First-principles data

Crystal  Case  Method  Remark  ZPE correction to the diffusion activation energy [eV]
an extra S atom in amorphous Ti35Si22N43  mean over cells  r²SCAN  not checked against measurements; a site's energy may be too low, if the glass itself settled; a most stable site has a host atom moved to another place, and a lower one may have been missed; the glass itself settled at a site, which makes this unsure; the glass itself settled at a saddle, which makes this unsure; a learned potential made the glass  -0.01